DFT results

Al2 Ca1 F2 O8 Sr5 (No. 42), Al vacancy defect (Vac_Al), in the growth that favours it most | r2SCAN with HSE06 band edges | formation energy with Fermi level at valence band top (charge -3) 9.96 eV
Ca4 Ge1 P4 (No. 137), C dopant on a P site (C_P), in the growth that favours it most | r2SCAN with HSE06 band edges (remark: further charges may be stable) | formation energy with Fermi level at valence band top (charge +3) 2.86 eV | formation energy with Fermi level at valence band top (charge +2) 2.75 eV | formation energy with Fermi level at valence band top (charge +1) 2.97 eV | formation energy with Fermi level at valence band top (charge 0) 3.08 eV | formation energy with Fermi level at valence band top (charge -1) 3.73 eV